Simulation summary

Hf2Zn2Sn in Cmmm was studied in r²SCAN, where its mass density equals 10.98 g/cm3, its average nearest-neighbor distance equals 2.667 Å, its length of lattice vector a equals 4.266 Å, its unit cell dimension b equals 13.35 Å, its c-axis lattice parameter equals 3.219 Å and its mean distance between the hafnium site and the 13 closest atoms equals 3.032 Å.
SiGe3 in Imm2 was studied in r²SCAN, where its mass density equals 4.635 g/cm3, its average nearest-neighbor distance equals 2.402 Å, its length of lattice vector a equals 3.949 Å, its unit cell dimension b equals 13.05 Å, its c-axis lattice parameter equals 6.838 Å and its avg. distance from Si to its 4 NNs equals 2.405 Å.
Pb3Zn2SeTe4 in R3m, No. 160 was studied in GGA-PBEsol, where its mass density equals 8.014 g/cm3, its average nearest-neighbor distance equals 2.980 Å, its length of lattice vector a equals 4.255 Å, its c-axis lattice parameter equals 53.20 Å and its mean distance between the zinc site and the 6 closest atoms equals 2.892 Å.
Within r²SCAN, SnSiGe2 in Pmn21, No. 31 is found to have a mass density of 4.858 g/cm3, an average nearest-neighbor distance of 2.462 Å, a length of lattice vector a of 4.135 Å, a unit cell dimension b of 8.266 Å, a c-axis lattice parameter of 5.842 Å and an avg. distance from Sn to its 4 NNs of 2.601 Å.